DFT results

DFT-r2SCAN run on La₄Pb₃ [I4̄3d, No. 220] finished: magnetization M = 0.00 Bohr magnetons per atom
DFT-r2SCAN run on anti-K2NiF4-type Ca₄Sb₂O (remark: without LO-TO splitting) finished: highest-frequency Γ mode without LO–TO splitting = 342 1/cm
r²SCAN+rVV10 run on half-Heusler LiCdSb finished: magnetization M = 0.00 Bohr magnetons per atom
DFT-PBEsol run on BaAlO(BO₃) [P3, No. 143] finished: heat of formation = -2.85 eV/atom